Simulation summary

We ran DFT (r2SCAN) on the point defect Ni_Co in Al4Co2PtRu (space group C2/m) (substitution level 1/8) and found that its electronic density of states near the Fermi level (within about 0.4 eV) is 0.329 states/eV per atom.

We ran DFT (r2SCAN) on the neutral point defect V_Fe in CoFePd2 (space group I4/mmm) (calculated in a cell of 32 atoms) and found that its electronic density of states near the Fermi level (within about 0.4 eV) is 0.586 states/eV per atom, its spin polarisation of the electronic states near the Fermi level is -55.08 %, its net spin magnetization integrated over the cell is 44.16 μ_B and its largest on-site spin moment is 3.380 μ_B.

We ran BEEF-vdW on the neutral point defect V_Sr in Ag6Sn2Sr (space group P4/mmm) (calculated in a cell of 36 atoms) and found that its electronic density of states near the Fermi level (within about 0.4 eV) is 0.340 states/eV per atom.

We ran OFR2 on the neutral point defect Pt_Mg in InMgPt2 (space group I4/mmm) (calculated in a cell of 32 atoms) and found that its electronic density of states near the Fermi level (within about 0.4 eV) is 0.289 states/eV per atom.